DFT results

* SrLa2Zn [P4mm, No. 99]: r2SCAN absolute value of the nuclear quadrupole coupling constant of zinc 2.46 MHz, highest zero-field quadrupole resonance frequency of the Zn nuclei 0.737 MHz
* RbHg2TiBr8 [P-1]: r2SCAN+U+rVV10 absolute value of the nuclear quadrupole coupling constant of mercury 295 MHz, highest zero-field quadrupole resonance frequency of the Hg nuclei 156 MHz
* Ti4CuAuN2 [P-6m2, No. 187]: r2SCAN absolute value of the nuclear quadrupole coupling constant of gold 457 MHz, highest zero-field quadrupole resonance frequency of the Au nuclei 229 MHz
* LaIrC2 [Amm2]: r2SCAN absolute value of the nuclear quadrupole coupling constant of iridium 1326 MHz, highest zero-field quadrupole resonance frequency of the Ir nuclei 664 MHz
* TiNbRhAu [P4mm, No. 99]: r2SCAN absolute value of the nuclear quadrupole coupling constant of gold 190 MHz, highest zero-field quadrupole resonance frequency of the Au nuclei 94.9 MHz
* La2Rh3IrGe4 [P-4m2, No. 115]: r2SCAN absolute value of the nuclear quadrupole coupling constant of iridium 132 MHz, highest zero-field quadrupole resonance frequency of the Ir nuclei 66.1 MHz
* Ti2CoAl [I4/mmm, No. 139]: r2SCAN absolute value of the nuclear quadrupole coupling constant of aluminum 0.156 MHz, highest zero-field quadrupole resonance frequency of the Al nuclei 0.046 MHz
* Sr8NiAu2 [C2/m, No. 12]: r2SCAN absolute value of the nuclear quadrupole coupling constant of gold 144 MHz, highest zero-field quadrupole resonance frequency of the Au nuclei 73.6 MHz
* Sc3ZrIr [C2/m]: r2SCAN absolute value of the nuclear quadrupole coupling constant of iridium 181 MHz, highest zero-field quadrupole resonance frequency of the Ir nuclei 103 MHz
* ScAg3Au [Cm, No. 8]: r2SCAN absolute value of the nuclear quadrupole coupling constant of gold 129 MHz, highest zero-field quadrupole resonance frequency of the Au nuclei 64.6 MHz
* LaIrSbO [P4/nmm, No. 129]: r2SCAN absolute value of the nuclear quadrupole coupling constant of iridium 106 MHz, highest zero-field quadrupole resonance frequency of the Ir nuclei 53.1 MHz
* C11H10AuCl4N [P-1]: r2SCAN+rVV10 absolute value of the nuclear quadrupole coupling constant of gold 38.0 MHz, highest zero-field quadrupole resonance frequency of the Au nuclei 21.6 MHz